At the PET-MAD, anharmonic (SCPH), static frequency at 300 K, on a structure that the potential relaxed and DFT didn't level, Na2Au2Sn in C2/c, no. 15 (temperature: 300) shows a static frequency of the lowest optical mode at Γ at 300 K by SCPH in a learned potential of 39 cm⁻¹.